Formula; System; Functional; Remark; Solution energy (taking up bixbyite Gd2O3 and giving off monoclinic HfO2) [eV per Gd]; Magnitude of the change on doping in the vacuum-level step [eV]
a free-standing (001) film of 6 cation layers cut from antipolar orthorhombic (Pbca) Hf0.5Zr0.5O2; indexed on a 10.0 × 5.2 × 5.1 Å cell, Hf and Zr in alternate planes, bare, doped with 2 Gd for Hf and 1 O vacancy per 53 Å² cell, dopants in the middle layers; r2SCAN+rVV10; "not checked against measurements; the doped film is only metastable; includes a rearrangement of a face"; 0.324; 0.50